Computed values

Al5Bi2As2Sb (R3m, No. 160) | PET-OMAD-S (machine-learned potential) (remark: without LO-TO splitting) | maximum zone-center phonon frequency (no LO-TO splitting): 342 cm^-1